Simulation summary

formula	symmetry	functional	average distance between Sc and its 8 nearest neighbours [Å]	average distance between Y and its 8 nearest neighbours [Å]
Y3ScTe8	C2	DFT (r2SCAN)	3.122	3.188